DFT results

r2SCAN+D3(BJ) predicts that Au2CS3 (P21/m) has a mean distance from the Au site to its 5 nearest neighbours of 2.785 Å.